Computed values

Task: estimate the r²SCAN result for Fr₂KAm₂Si₄O₁₄ (space group Cmmm, no. 65).
Answer: computed SOC-corrected band gap 0.00 eV

Task: estimate the r²SCAN result for ScHfAg₂Sn₂ (space group P3m1, no. 156).
Answer: computed SOC-corrected band gap 0.00 eV

Q: What does r²SCAN give for Au₄ZnAl₂ (space group Pbam, no. 55)?
A: The computed SOC-corrected band gap is 0.00 eV.

Task: estimate the r²SCAN result for Pd₄PtCu₄ (space group I4/mmm, no. 139).
Answer: computed SOC-corrected band gap 0.00 eV